Calculated properties

scalar-relativistic MP2 run on an isolated pair of neutral C and Zn atoms, lowest electronic state found, relative to the separate atoms (remark: not checked against measurements) finished: E_int at R = 0.9 Å = 43.16 eV, E_int at R = 1 Å = 27.40 eV, E_int at R = 1.1 Å = 17.24 eV, E_int at R = 1.2 Å = 10.17 eV, E_int at R = 1.3 Å = 5.653 eV, E_int at R = 1.4 Å = 3.326 eV
ωB97M-V/SMD//B3LYP-D4 run on Si–H bond cleavage in SiF3-H by HF in aqueous solution, plus 3 explicit H2O, etchant conc. 1 M, proceeding associatively (remark: this method missed its lab check; the change with temperature is unreliable) finished: activation free energy at 80 °C (largest rise from the reactants or any earlier minimum) = 57.7 kJ/mol, log10 of the reaction rate per bond in 1/s from the Eyring equation at 80 °C with 1 M etchant = 4.3
r2SCAN+rVV10 on rescaled rev-vdW-DF2 geometries run on substitutional Sb at the Sc site 4.9 Å below the Al/Sc-terminated Al3Sc(111) surface (remark: the same calculation in rev-vdW-DF2 missed its lab check on pure metals) finished: E_form(Sb_Sc) with respect to SbH3(g) − 3/2 H2(g) and solid Sc = 2.76 eV
r2SCAN meta-GGA run on amorphous In-Ga-Zn oxide (In:Ga:Zn = 1:2:1), O atom (bonded to 2 In, 1 Ga and 1 Zn; 3.56 Å from the defect) at interstitial H (charge -1; as H on metal; nearest metals Zn at 1.5 Å, Ga at 2.1 Å, In at 3.3 Å, Zn at 3.4 Å and Ga at 3.5 Å) (remark: such values missed their lab check; a learned potential made the glass; usually not the lowest form at this charge; includes a lasting rearrangement of the glass; the sign means little, as η is near 1) finished: ¹⁷O C_Q = 3.13 MHz, η (EFG) = 0.96
r2SCAN+rVV10 run on polar orthorhombic (Pca21) ZrO2 with Si on 3.12% of the cation sites and uncompensated vacancies on 1.56% of the O sites, stress-free, one quasi-random Zr31SiO63 cell, uniform polarization reversal with the polar and spacer layers swapping roles (remark: not checked against measurements) finished: switching barrier E_b = 38.2 meV per formula unit, energy difference between the reversed and initial states at fixed dopant positions = 27.9 meV per formula unit, half the switched polarization along c = 48.5 μC/cm²
rev-vdW-DF2 run on the reaction HCO* → CH* + O* on Cu(111) finished: C-O separation at the saddle point for the dissociating bond = 1.96 Å, absolute value of the transition-state imaginary frequency, frozen slab = 407 cm⁻¹, total net Bader charge of the adsorbed species in the TS geometry = -1.14 e, ΔE_ZPE‡ for the forward reaction = -0.05 eV
a collision-limit estimate on ωB97M(2)//PBE0-D3(BJ) run on gas-phase reaction [Cd(NEtMe)2]2 → 2 Cd(NEtMe)2 (remark: not checked against measurements) finished: upper-limit estimate of log10(k_∞ / s⁻¹) at T = 200 °C = 3.6, upper-limit estimate of log10(k_∞ / s⁻¹) at T = 300 °C = 6.6, upper-limit estimate of log10(k_∞ / s⁻¹) at T = 400 °C = 8.6
PBE0-D3(BJ) on r2SCAN+rVV10 geometries run on OSG network (SiCOH) of composition Si30C10O55H30 with a third as many CH3 groups as silicon atoms, reaction Si-O + H2 → Si-H + H-O of one molecule with one Si-O bond, for one 1.63 Å Si–O bond chosen for its low-energy transition state, attacked Si coordinated by 4 O, leaving O by 2 Si, Si–O–Si angle 126° (remark: the glass is a bond-switching model) finished: computed band gap at Γ of the host cell before the molecule is added = 8.08 eV, computed reactant-state energy gap of the cell at the Gamma point (molecule alongside) = 8.13 eV, computed E_g (Γ point, TS) = 8.12 eV, computed supercell band gap at Γ in the product state = 8.10 eV
r2SCAN meta-GGA run on fcc-Rh(111)/bcc-W(110) (7 ML)/fcc-Rh(111) junction, bottom/middle/top, surface cell ratio 6:5:6, ε_max = 2.6%, in-plane rotation of close-packed rows between adjacent crystals 19° (lower interface), 19° (upper interface), twin-related leads (remark: an idealized interface) finished: interfacial separation between W and the underlying Rh = 2.24 Å, smallest nearest-neighbour Rh–W separation between the lower rhodium crystal and the tungsten = 2.44 Å
HSE06 on r2SCAN+rVV10 geometries run on tetragonal P42/nmc ZrO2 with Gd and Nb substituting 3.12% and 3.12% of the cations, respectively, no applied stress, one SQS realization with cell contents Zr30GdNbO64 (remark: not checked against measurements; 4f levels left out) finished: shift of the highest occupied level from its position in the polar Pca2_1 phase, using anion alignment = -0.18 eV, CBO with respect to the polar Pca21 phase, aligned at the anions = 0.14 eV
ωB97M-V/SMD//B3LYP-D4 with 12 explicit outer waters and a learned potential's vibrations run on aqueous conversion of [Ag(C3H4N2)(H2O)2]⁺ (T-shaped, singlet, ligand bound by 1 ring N, protonated at ring N) to [Ag(C3H4N2)(H2O)]⁺ (linear, singlet, ligand bound by 1 ring N, protonated at ring N), balanced by liquid water; ligand, in any protonation state: imidazole (remark: not checked against measurements; unsure by about 10 kJ/mol) finished: ΔG°(25 °C) = 17.0 kJ/mol
rev-vdW-DF2 run on SiHF3 adsorbed on Ir(211) finished: maximum F-Si bond length within the adsorbate = 1.59 Å, length of the Si–H bond in the adsorbed state = 1.47 Å